First-principles data

| Compound | Space group | Theory | Result |
|---|---|---|---|
| NbPt | #123 | WC | density of states N(E) averaged over approximately EF ± 0.2 eV 0.586 states/eV per atom; Fermi velocity averaged over the Fermi surface 6.246 10⁵ m/s |
| Ba₄O₃ | #215 | HSE06 hybrid DFT | calculated VBM–CBM gap 0.44 eV |